DFT results

hybrid DFT (HSE06) run on O vacancy near the amorphous ZrO₂/amorphous SiO₂ interface, at a depth of 2.7 Å in amorphous SiO₂ from interface 2, 2-fold coordinated by Si (remark: one site in one model; shallow levels aren't counted) finished: stable charge state at the a-ZrO₂ VBM = 2 e, stable charge state at the CBM of amorphous ZrO₂ = 0.00 e
TASK run on interstitial-type H defect near the boundary of non-crystalline ZrO₂ on non-crystalline Al₂O₃, host a-ZrO₂, depth from interface 2: 4.2 Å, bonded neighbors: 1 O at q = +1, 2 Zr at q = -2 (remark: one site in one model; shallow levels aren't counted) finished: stable charge state at the a-ZrO₂ VBM = 1 e, stable charge state at the CBM of amorphous ZrO₂ = -2 e